1. LaNiB (P6_3/mmc): r2SCAN formation energy -0.22 eV per atom
2. HfTa2W4 (R3): r2SCAN formation energy -0.07 eV per atom
3. AlO(NO3) (Cmcm): r2SCAN+rVV10 formation energy -1.44 eV per atom
4. CuBS2 (P6_3/m): r2SCAN formation energy -0.38 eV per atom
5. RuTaO4 (I41md): r2SCAN formation energy -2.22 eV per atom
6. SnNbO3 (R3m): r2SCAN+rVV10 formation energy -2.11 eV per atom
7. K2AsSe3 (C2/m): r2SCAN+rVV10 formation energy -0.85 eV per atom
8. Ta2SbO7 (Pna2_1): r2SCAN+rVV10 formation energy -2.65 eV per atom
9. NiBBi (P-1): r2SCAN+rVV10 formation energy -0.08 eV per atom
10. beta-ZrSb2: r2SCAN+rVV10 formation energy -0.66 eV per atom
11. MnFeBO4 (Pnma): r2SCAN+U formation energy -2.14 eV per atom
12. AlZrMoS5 (R3m): r2SCAN+rVV10 formation energy -1.33 eV per atom
13. CuGa3O5 (P2_1/m): r2SCAN formation energy -1.82 eV per atom
14. BaRu2O7 (Ama2): r2SCAN formation energy -1.31 eV per atom
15. TiMnRuAl (F-43m): PBEsol formation energy -0.49 eV per atom
16. ScTaO3S (P-1): r2SCAN+rVV10 formation energy -2.98 eV per atom